Simulation summary

Zr substituting for Ru in amorphous Ru$_{50}$Ti$_{50}$, mean across local environments, one per site; r²SCAN (remark: not checked against measurements; a learned potential made the glass; only 1 site gave a value; sites were chosen for an easy hop of the host's atom); activation barrier for a jump into an adjacent vacant Ru site 0.27 eV
Y substituting for Ru in amorphous Ru$_{46}$W$_{28}$N$_{26}$, mean across local environments, one per site; PBEsol on r²SCAN geometries (remark: not checked against measurements; a learned potential made the glass; the glass settled further at some sites; only 1 site gave a value; sites were chosen for an easy hop of the host's atom); activation barrier for a jump into an adjacent vacant Ru site 0.40 eV
Ga substituting for Ru in amorphous Ru$_{50}$Zr$_{50}$, mean across local environments, one per site; PBEsol on r²SCAN geometries (remark: not checked against measurements; a learned potential made the glass; sites were chosen for an easy hop of the host's atom); activation barrier for a jump into an adjacent vacant Ru site 1.14 eV
Mg on Ru's site in amorphous Ru50Ti50, mean over sites; r²SCAN (remark: not checked against measurements; a learned potential made the glass; only 2 sites gave a value; sites were chosen for an easy hop of the host's atom); activation barrier for a jump into an adjacent vacant Ru site 0.37 eV
Zr substituting for Ru in amorphous Ru$_{70}$Ta$_{30}$, mean across local environments, one per site; RPBE on r²SCAN geometries (remark: not checked against measurements; a learned potential made the glass; only 2 sites gave a value; sites were chosen for an easy hop of the host's atom); activation barrier for a jump into an adjacent vacant Ru site 0.22 eV